Calculations on the gas-phase ligand exchange TiF4 + Si2H6 → TiHF3 + SiH3SiH2F with transition-state theory with Eckart tunneling on CCSD(T)//ωB97X-D3(BJ) (remark: not checked against measurements; its basis overbinds saddles with such heavy atoms, so the barrier is probably too low) yield a log10 k at 100 °C (high-pressure limit, k in cm³ molecule⁻¹ s⁻¹) of -28.9, a log10 k at 200 °C (high-pressure limit, k in cm³ molecule⁻¹ s⁻¹) of -25.6, a log10 k at 300 °C (high-pressure limit, k in cm³ molecule⁻¹ s⁻¹) of -23.5 and a log10 k at 400 °C (high-pressure limit, k in cm³ molecule⁻¹ s⁻¹) of -22.0.
With transition-state theory with Eckart tunneling on r²SCAN-D4//ωB97X-D3(BJ), we obtain for the gas-phase reaction HfCpCl3 + Si(NH2)4 → Hf(NHSi(NH2)3)Cl3 + CpH (second reactant: a molecular model of an amino group; surface modeled: silicon nitride) (remark: not checked against measurements; the pair has a much lower bound form, so the molecule may stay on the site instead; another of the model's groups binds in the highest saddle, which may lie too low) a log10 k at 100 °C (high-pressure limit, k in cm³ molecule⁻¹ s⁻¹) of -21.6, a log10 k at 200 °C (high-pressure limit, k in cm³ molecule⁻¹ s⁻¹) of -20.5, a log10 k at 300 °C (high-pressure limit, k in cm³ molecule⁻¹ s⁻¹) of -19.8 and a log10 k at 400 °C (high-pressure limit, k in cm³ molecule⁻¹ s⁻¹) of -19.2.
Calculations on the bimolecular gas-phase exchange GeCl<sub>4</sub> + Al(C<sub>2</sub>H<sub>5</sub>)<sub>3</sub> → GeCl<sub>3</sub>CH<sub>2</sub>CH<sub>3</sub> + Al(C<sub>2</sub>H<sub>5</sub>)<sub>2</sub>Cl with transition-state theory with Eckart tunneling on ωB97M-V//ωB97X-D3(BJ) (remark: not checked against measurements) yield a log10 k at 100 °C (high-pressure limit, k in cm³ molecule⁻¹ s⁻¹) of -22.4, a log10 k at 200 °C (high-pressure limit, k in cm³ molecule⁻¹ s⁻¹) of -21.0, a log10 k at 300 °C (high-pressure limit, k in cm³ molecule⁻¹ s⁻¹) of -20.0 and a log10 k at 400 °C (high-pressure limit, k in cm³ molecule⁻¹ s⁻¹) of -19.3.
Calculations on the bimolecular gas-phase exchange NbBr<sub>5</sub> + Al(C<sub>2</sub>H<sub>5</sub>)<sub>3</sub> → Nb(C<sub>2</sub>H<sub>5</sub>)Br<sub>4</sub> + Al(C<sub>2</sub>H<sub>5</sub>)<sub>2</sub>Br with transition-state theory with Eckart tunneling on PBE0-D3(BJ)//ωB97X-D3(BJ) (remark: not checked against measurements; overstated, as the saddle lies below the reactants) yield a log10 k at 100 °C (high-pressure limit, k in cm³ molecule⁻¹ s⁻¹) of -9.6, a log10 k at 200 °C (high-pressure limit, k in cm³ molecule⁻¹ s⁻¹) of -10.0, a log10 k at 300 °C (high-pressure limit, k in cm³ molecule⁻¹ s⁻¹) of -10.9 and a log10 k at 400 °C (high-pressure limit, k in cm³ molecule⁻¹ s⁻¹) of -11.7.
With transition-state theory with Eckart tunneling on r²SCAN-D4//ωB97X-D3(BJ), we obtain for the gas-phase protolysis MoOCl4 + (CH3)2NNH2 → MoO(CH3N(CH3)NH)Cl3 + HCl (remark: the same calculation in ωB97M-V missed its lab check on rates; overstated, as the saddle lies below the reactants) a log10 k at 100 °C (high-pressure limit, k in cm³ molecule⁻¹ s⁻¹) of -9.9, a log10 k at 200 °C (high-pressure limit, k in cm³ molecule⁻¹ s⁻¹) of -10.9, a log10 k at 300 °C (high-pressure limit, k in cm³ molecule⁻¹ s⁻¹) of -11.7 and a log10 k at 400 °C (high-pressure limit, k in cm³ molecule⁻¹ s⁻¹) of -12.2.
With transition-state theory with Eckart tunneling on PW6B95-D3(BJ)//ωB97X-D3(BJ), we obtain for the gas-phase silylation CuI + Si2H6 → Cu(SiH3) + SiH3I (remark: not checked against measurements; overstated, as the saddle lies below the reactants) a log10 k at 100 °C (high-pressure limit, k in cm³ molecule⁻¹ s⁻¹) of -13.2, a log10 k at 200 °C (high-pressure limit, k in cm³ molecule⁻¹ s⁻¹) of -12.9, a log10 k at 300 °C (high-pressure limit, k in cm³ molecule⁻¹ s⁻¹) of -12.8 and a log10 k at 400 °C (high-pressure limit, k in cm³ molecule⁻¹ s⁻¹) of -12.8.
With transition-state theory with Eckart tunneling on r²SCAN-D4//ωB97X-D3(BJ), we obtain for the gas-phase formation of SiH<sub>3</sub>SiH<sub>2</sub>I and SiH<sub>3</sub>I from SiH<sub>2</sub>I<sub>2</sub> and Si<sub>2</sub>H<sub>6</sub> by silylation (remark: not checked against measurements) a log10 k at 100 °C (high-pressure limit, k in cm³ molecule⁻¹ s⁻¹) of -43.2, a log10 k at 200 °C (high-pressure limit, k in cm³ molecule⁻¹ s⁻¹) of -37.1, a log10 k at 300 °C (high-pressure limit, k in cm³ molecule⁻¹ s⁻¹) of -33.1 and a log10 k at 400 °C (high-pressure limit, k in cm³ molecule⁻¹ s⁻¹) of -30.3.
Calculations on the gas-phase reaction HCl + Si(OH)3(Si(OH)3) → SiH(OH)3 + SiCl(OH)3 (second reactant: a molecular model of an oxygen vacancy, which is an Si-Si bond; surface modeled: silica) with transition-state theory with Eckart tunneling on PBE0-D3(BJ)//ωB97X-D3(BJ) (remark: not checked against measurements) yield a log10 k at 100 °C (high-pressure limit, k in cm³ molecule⁻¹ s⁻¹) of -22.9, a log10 k at 200 °C (high-pressure limit, k in cm³ molecule⁻¹ s⁻¹) of -21.0, a log10 k at 300 °C (high-pressure limit, k in cm³ molecule⁻¹ s⁻¹) of -19.7 and a log10 k at 400 °C (high-pressure limit, k in cm³ molecule⁻¹ s⁻¹) of -18.8.